Calculated properties

Ta2ScS6 (No. 162) | r2SCAN+rVV10 | net magnetic moment: 0.00 μB/atom
AlFeSc (No. 38) | r²SCAN | spin polarisation of the current, negative for the minority spin: 25 % | lowest plasma frequency of any direction: 2.08 eV | highest plasma frequency of any direction: 2.58 eV | resistivity times mean free path: 29.3 10⁻¹⁶ Ω m² | resistivity times mean free path, along the best axis: 24.4 10⁻¹⁶ Ω m² | resistivity times mean free path, along the worst axis: 40.8 10⁻¹⁶ Ω m²
Ca3Na2Cl8 (No. 166) | r²SCAN | bulk modulus: 20 GPa
Ga5RhNp (No. 123) | r²SCAN | largest atomic moment: 3.47 μB | magnetisation: 0.00 T | size of the spin polarisation at Fermi level: 0.00 % | lead of parallel spins over the best other order: -71 meV per magnetic atom; vs measured: ordered moment 0.6 μB (single crystal, for Np, along [110], just below the first-order transition TN2, neutron diffraction)
Pt7Rh16Mn (No. 8), (110) face | r²SCAN | surface energy: 2.42 J/m2
SnGa4O7 (No. 31), (100) face | r²SCAN | surface energy: 0.85 J/m2
VCsTe2 (No. 15) | r²SCAN | formation energy: -0.86 eV/atom
FeNd3O6 (No. 36), (021) face | r2SCAN+U | surface energy: 1.28 J/m2